RPBE predicts that F impurity at the Σ9 (114)[1-10] symmetric tilt grain boundary in body-centered cubic W (one solute per 0.85 nm² of boundary area) (remark: the same calculation in r2SCAN missed its lab check) has a solute segregation energy to the lowest-energy site from a substitutional site in bulk W (negative if bound) of -3.13 eV.